DFT results

Ca<sub>2</sub>La<sub>2</sub>Ag<sub>8</sub>Si<sub>7</sub>Ge in Imma, orthorhombic, far pair | HSE06 | N(E) within ~0.4 eV of E<sub>F</sub> 0.228 states/eV per atom
LaNiSiN in P4/nmm | r²SCAN+rVV10 | N(E) within ~0.4 eV of E<sub>F</sub> 0.432 states/eV per atom
Sc<sub>2</sub>Rh<sub>4</sub>ZnGe in C2/m, monoclinic | PBEsol (remark: doubtful: the average over energy may be far from the value at the Fermi level itself, and can even change the other way) | N(E) within ~0.4 eV of E<sub>F</sub> 0.251 states/eV per atom
Ti<sub>2</sub>CrIr in P4/mmm, tetragonal, neutral titanium on the iridium site, 32-atom cell | BLYP (remark: doubtful: the average over energy may be far from the value at the Fermi level itself, and can even change the other way) | N(E) within ~0.4 eV of E<sub>F</sub> 0.999 states/eV per atom